Calculated properties

formula, space group, lab value, functional, result
potassium hexachloromanganate(IV), #225, "density = 2.56 g/cm³ (K2PtCl6 type, powder, X-ray density)", r2SCAN+U, theoretical density 2.51 g/cm3
U4CrSi3, #140, -, r2SCAN, volume 19.7 Å^3/atom